Calculated properties

TaWZrS6 [Cm] by r2SCAN+D3(BJ) -> mean distance d_avg of the 6 nearest atoms from the Zr site 2.555 Å
Zr4Se3Te5 [Cm] by r2SCAN+rVV10 -> mean distance d_avg of the 6 nearest atoms from the Zr site 2.847 Å
monoclinic Zr2SnSe6 [C2/m, no. 12] by r2SCAN+rVV10 -> mean distance d_avg of the 6 nearest atoms from the Zr site 2.701 Å
monoclinic ZrPt2Se6 [C2/m, no. 12] by r2SCAN+D3(BJ) -> mean distance d_avg of the 6 nearest atoms from the Zr site 2.684 Å
monoclinic Zr6P3Se4S2 [C2/m, no. 12] by r2SCAN+D3(BJ) -> mean distance d_avg of the 6 nearest atoms from the Zr site 2.641 Å
TiZrO4 [C2/m] by r²SCAN -> mean distance d_avg of the 6 nearest atoms from the Zr site 2.114 Å
monoclinic ZrMnO4 [P2_1/c, no. 14] by r²SCAN -> mean distance d_avg of the 6 nearest atoms from the Zr site 2.086 Å
monoclinic Sn3ZrSSe7 [Cm, no. 8] by r2SCAN+rVV10 -> mean distance d_avg of the 6 nearest atoms from the Zr site 2.673 Å
monoclinic ZrSSe [Cm, no. 8] by r2SCAN+D3(BJ) -> mean distance d_avg of the 6 nearest atoms from the Zr site 2.647 Å
ZrTiSSe3 [Pm] by r2SCAN+rVV10 -> mean distance d_avg of the 6 nearest atoms from the Zr site 2.650 Å
monoclinic Zr3TiS2Se6 [C2/m, no. 12] by r2SCAN+D3(BJ) -> mean distance d_avg of the 6 nearest atoms from the Zr site 2.639 Å